Computed values

Crystal	Functional	Result
AgGaS2(101) [I-42d]/TeO2(110) [P4_12_12]	r2SCAN+rVV10	ideal work of separation 0.56 J/m2; shortest interfacial contact distance 1.89 Å; interface dipole Δ 0.91 eV
P4/mmm TiAlN2(001) [rock salt (100)] on Pnma PtGe(011)	r2SCAN+rVV10	ideal work of separation 2.17 J/m2; shortest interfacial contact distance 2.56 Å; contact potential difference (CPD) -3.27 eV
V2B3(010) [Cmcm]/BaNb4O6(001) [P4/mmm]	r2SCAN+rVV10	ideal work of separation 4.61 J/m2; shortest interfacial contact distance 1.99 Å; contact potential difference (CPD) 1.08 eV
Si3N4(0001) [P6_3/m]/HgF2(111) [Fm-3m]	r2SCAN+rVV10	ideal work of separation 3.08 J/m2; shortest interfacial contact distance 1.60 Å; interface dipole Δ -0.34 eV